Computed values

HSE gives an O vacancy near the interface of nitrided SiO2 on 4H-SiC(11-20) (0.6 Å deep in the a-SiO2 layer measured from interface 1, bonded to 2 Si) (remark: one site in one model; this method missed its lab check) a defect level (+2/0) above EV of 4H-SiC of 0.24 eV, a +2/0 ionization level below the CBM of 4H-SiC of 2.89 eV, a +2/0 CTL referenced to the VBM of amorphous SiO2 of 2.78 eV and a trap depth below the conduction band of amorphous SiO2, +2/0 transition of 4.69 eV.